With HSE06 with r2SCAN's spin-orbit shift, we obtain for InSe on In2Se3-tet a calculated band gap of In<sub>2</sub>Se<sub>3</sub>-tet of 1.50 eV and a calculated band gap of InSe of 2.39 eV. With HSE06 with r2SCAN's spin-orbit shift, we obtain for SnSe2 on WSe2 a calculated band gap of WSe<sub>2</sub> of 1.72 eV and a calculated band gap of SnSe<sub>2</sub> of 1.45 eV. Calculations on a PtTeS/MoTe<sub>2</sub> heterobilayer with HSE06 with r2SCAN's spin-orbit shift (remark: unreliable, as it has next to no gap) yield a calculated band gap of MoTe<sub>2</sub> of 1.37 eV and a calculated band gap of PtTeS of 1.23 eV. With HSE06 with r2SCAN's spin-orbit shift, we obtain for an In2Se3-oct/PtSe<sub>2</sub> heterobilayer a calculated band gap of PtSe<sub>2</sub> of 1.74 eV and a calculated band gap of In<sub>2</sub>Se<sub>3</sub>-oct of 1.50 eV.